We ran HSE06 on N on O's site next to N on O's site in bixbyite In2O3 [Ia-3] (charge +2, spin 1, about C2 symmetry, nucleus: In with 5 O at 2.13 to 2.17 Å and 1 N at 2.43 Å, 2.43 Å from the atom with the most spin, mean of 2 alike) (remark: the isotropic part lacks core polarization) and found that its ¹¹⁵In HFC tensor principal value closest to zero is 102 MHz, its ¹¹⁵In A-tensor principal component (middle in magnitude) is 104 MHz and its largest-magnitude principal value of the ¹¹⁵In hyperfine tensor is 132 MHz.